When the Zr-Ir-Ga compound ZrIr$_4$Ga (space group F$\bar{4}$3m, cubic) is calculated with LDA, the DOS within ~0.2 eV of E$_F$ is 0.974 states/eV per atom.
When the Ni-Cu compound Ni$_2$Cu (space group I4/mmm, tetragonal) is calculated with PBEsol, the V/N is 13 Å³/atom.